First-principles data

a mean-field microkinetic model on RPBE//rev-vdW-DF2 (worse than guessing on published processes) gives thermal ALD of Ir on Ir(111) from Ir(Me-amd)(CO)2, then chd (doses: 10 Pa for 2 s then 100 Pa for 10 s, with 5 s purges, Me-amd: N,N'-dimethylacetamidinate, chd: 1,3-cyclohexadiene) (remark: this model missed its lab check; the model has no sink for the precursor's carbon, so any that stays limits growth; unlimited, CVD-like growth from an endless supply of gas, with solid C favoured) a net per-cycle Ir growth at 300 °C of 0.21 atoms/nm².